Simulation summary

Task: estimate the GFN1-xTB (tight binding) result for Al2GaAs3 [C222] (remark: without LO-TO splitting).
Answer: highest optical phonon frequency at Γ 350 cm-1

Task: estimate the GGA-PBEsol result for InHgPTe [R3m] (+3% biaxial strain in (10-10), no Poisson relaxation).
Answer: lowest Γ-point phonon frequency excluding acoustic modes (imaginary reported as negative) 34.50 cm-1

Q: What does GGA-PBEsol give for Zn2NaKSb2 [P-3m1]?
A: The electron effective mass is 0.07 mₑ.

Task: estimate the PET-OMAD-S (machine-learned potential) result for TiAgAl6 [P4/mmm].
Answer: lowest Γ-point phonon frequency excluding acoustic modes (imaginary reported as negative) 44.59 cm-1